The initial uptake of (ethylcyclopentadienyl)(pyrrolyl)ruthenium with no inhibitor on TiN(111), with a full layer of O in the places of the next N, and H on one O in three versus amorphous SiO2 with 4.1 OH per nm² (precursor at 10 Pa) was studied in transition-state theory on rev-vdW-DF2//r2SCAN+rVV10 (no better than guessing on published processes) (remark: this method missed its lab check on sticking probabilities; first steps on ideal surfaces, not a film's selectivity; one patch of a glass that a learned potential made; the limits are for a further step that takes 1 s or no time; the slab has a lower form; this approach missed its lab check on selectivity; uptake on SiO2 is rough; uptake on oxidised TiN may be too high), where its lower limit of the base-10 logarithm of the rate of uptake on oxidised TiN relative to that on SiO2 at 150 °C equals -10.8 and its upper limit of log10 of the uptake rate on oxidised TiN over that on SiO2 at 150 °C equals -3.9.